First-principles data

Hf2SnGeO8 (space group Immm) was studied in PBE, where its mean electron mass equals 0.34 electron masses.
ScYSi2O7 (space group C2) (on the lattice of ScInSi2O7) was studied in PBE, where its mean electron mass equals 2.04 electron masses.
Within GFN1-xTB (tight binding), Mo4Se3S5 (space group Cm) (remark: doubtful: it relaxed to a cell whose proportions differ from the given one's by over 8%) is found to have a mean electron mass of 0.88 electron masses.
MgZn3O4 (space group P3m1) was studied in LDA, where its mean electron mass equals 0.20 electron masses.